Formula, Symmetry, Case, Functional, Remark, Result
Ta, Im-3m, "Sb on Ta's site at the 1/2⟨111⟩ screw dislocation, Burgers vector 1/2⟨111⟩, line along ⟨111⟩, one defect per 8.5 Å of line", RPBE on PBEsol geometries, the same calculation in r2SCAN missed its lab check, dislocation binding energy Eb (Eb > 0 means attraction) 0.24 eV
cubic InP, "F-43m, no. 216", "V_P at the P core of the Lomer edge dislocation, Burgers vector 1/2⟨110⟩, line along ⟨110⟩, glide plane (001), core structure: 5/7 ring, one defect per 16.7 Å of line", DFT-r2SCAN, "this method missed its lab check in Si; includes the potential of a charged line, which depends on the cell; the crystal between the cell's cores is strongly sheared", "defect–dislocation binding energy for q = +1, positive for attraction 1.22 eV"
cubic GaAs, "F-43m, no. 216", "undissociated screw dislocation with interstitial O at its core,, Burgers vector 1/2⟨110⟩, line along ⟨110⟩, core structure: glide set, reconstructed with a double period, one defect per 16.0 Å of line", DFT-r2SCAN, this method missed its lab check in Si, "defect–dislocation binding energy for q = 0, positive for attraction 2.21 eV"
cubic Ge, "Fd-3m, no. 227", "copper on the germanium site at the undissociated screw dislocation, Burgers vector 1/2⟨110⟩, line along ⟨110⟩, core structure: glide set, reconstructed with a double period, one defect per 16.1 Å of line", DFT-r2SCAN, this method missed its lab check in Si, "defect–dislocation binding energy for q = -1, positive for attraction 0.99 eV"
hexagonal GaN, "P6₃mc, no. 186", "scandium on the gallium sublattice at a threading edge dislocation with b = 1/3⟨11-20⟩, Burgers vector 1/3⟨11-20⟩, line along [0001], glide plane (1-100), core structure: 8 ring, one defect per 10.4 Å of line", DFT-r2SCAN, "this method missed its lab check in Si; the clean core has a lower form, which was corrected for; the core shifts or is rebuilt, so it depends on the defects' spacing", "defect–dislocation binding energy for q = 0, positive for attraction 1.80 eV"
SiC, P63mc, "interstitial O at the Si core of the basal 30° Shockley partial, 4H polytype, Burgers vector 1/3⟨1-100⟩, line along ⟨11-20⟩, glide plane (0001), core structure: glide set, with its core atoms paired along the line, one defect per 12.3 Å of line", dielectric-dependent r²SCAN hybrid on r²SCAN geometries, the same calculation in r2SCAN missed its lab check in Si, "defect–dislocation binding energy for q = 0, positive for attraction 2.72 eV"
Si, Fd-3m, "Ge on Si's site at the 90° Shockley partial, Burgers vector 1/6⟨112⟩, line along ⟨110⟩, glide plane (111), core structure: glide set, with the single-period reconstruction, one defect per 15.4 Å of line", DFT-r2SCAN, this method missed its lab check, "dislocation binding energy for a Fermi level 0.08 eV above the valence band maximum, positive if attractive 0.09 eV; dislocation binding energy for a Fermi level 0.59 eV above the valence band maximum, positive if attractive 0.09 eV"
cubic BP, "F-43m, no. 216", "Cu interstitial at the B-core 30° Shockley partial dislocation, Burgers vector 1/6⟨112⟩, line along ⟨110⟩, glide plane (111), core structure: glide set, with its core atoms paired along the line, one defect per 12.8 Å of line", DFT-r2SCAN, "this method missed its lab check in Si; includes the potential of a charged line, which depends on the cell", "dislocation binding energy for a Fermi level 0.15 eV above the valence band maximum, positive if attractive 1.90 eV; dislocation binding energy for a Fermi level 1.15 eV above the valence band maximum, positive if attractive 1.90 eV"
cubic BAs, "F-43m, no. 216", "In_B substitutional defect at a 90° Shockley partial with B core, Burgers vector 1/6⟨112⟩, line along ⟨110⟩, glide plane (111), core structure: glide set, with the double-period reconstruction, one defect per 13.5 Å of line", HSE06 on r²SCAN geometries, the same calculation in r2SCAN missed its lab check in Si, "dislocation binding energy for a Fermi level 0.13 eV above the valence band maximum, positive if attractive 1.58 eV; dislocation binding energy for a Fermi level 0.98 eV above the valence band maximum, positive if attractive 1.49 eV"
hexagonal AlN, "P6₃mc, no. 186", "interstitial N at the threading screw (c-type) dislocation, b = [0001], line direction [0001], lowest-energy core found, one defect every 10.0 Å along the line", HSE06 on r²SCAN geometries, the same calculation in r2SCAN missed its lab check in Si, "defect–dislocation binding energy for q = -1, positive for attraction 5.00 eV; defect–dislocation binding energy for q = +1, positive for attraction 5.24 eV"
C, Fd-3m, "Sn on C's site at the 30° Shockley partial, Burgers vector 1/6⟨112⟩, line along ⟨110⟩, glide plane (111), core structure: glide set, with its core atoms paired along the line, one defect per 10.1 Å of line", HSE06 on r²SCAN geometries, the same calculation in r2SCAN missed its lab check in Si, "defect–dislocation binding energy for q = 0, positive for attraction 3.37 eV"
cubic AlSb, "F-43m, no. 216", "substitutional Cd on the Al site at the Sb-core 30° Shockley partial, Burgers vector 1/6⟨112⟩, line along ⟨110⟩, glide plane (111), core structure: glide set, with its core atoms paired along the line, one defect per 17.5 Å of line", DFT-r2SCAN, "this method missed its lab check in Si; includes the potential of a charged line, which depends on the cell", "defect–dislocation binding energy for q = -1, positive for attraction 0.43 eV"
cubic Au, "Fm-3m, no. 225", "F interstitial at the 60° 1/2⟨110⟩ dislocation, Burgers vector b = 1/2⟨110⟩, ξ = ⟨110⟩, glide on (111), linear defect density of 1 per 8.7 Å", DFT-PBEsol, the same calculation in r2SCAN missed its lab check in other metals, dislocation binding energy Eb (Eb > 0 means attraction) 0.98 eV
ZnO, P63mc, "Cu on Zn's site at the threading edge (a-type) dislocation, Burgers vector 1/3⟨11-20⟩, line along [0001], glide plane (1-100), core structure: 8 ring, one defect per 10.4 Å of line", dielectric-dependent r²SCAN hybrid on r²SCAN geometries, the same calculation in r2SCAN missed its lab check in Si, "defect–dislocation binding energy for q = 0, positive for attraction 0.66 eV"
cubic ZnSe, "F-43m, no. 216", "As_Se substitutional defect at a 30° Shockley partial with Se core, b = (1/6)⟨112⟩, line along ⟨110⟩, gliding on (111), most stable core structure found, 16.0 Å of dislocation line per defect", dielectric-dependent r²SCAN hybrid on r²SCAN geometries, "the same calculation in r2SCAN missed its lab check in Si; includes the potential of a charged line, which depends on the cell", "binding energy to the dislocation (positive = attractive) for a mid-gap Fermi level, charge state +1 at the core and -1 in the bulk 0.97 eV"
cubic GaP, "F-43m, no. 216", "S substituting for P at the P-core Lomer edge dislocation, Burgers vector 1/2⟨110⟩, line along ⟨110⟩, glide plane (001), core structure: 5/7 ring, one defect per 15.4 Å of line", HSE06 on r²SCAN geometries, "the same calculation in r2SCAN missed its lab check in Si; may be much too strong, as the cell's other dislocations add to the shear; includes the potential of a charged line, which depends on the cell; the crystal between the cell's cores is strongly sheared", "dislocation binding energy for a Fermi level 0.37 eV above the valence band maximum, positive if attractive 0.10 eV; dislocation binding energy for a Fermi level 1.59 eV above the valence band maximum, positive if attractive 0.62 eV"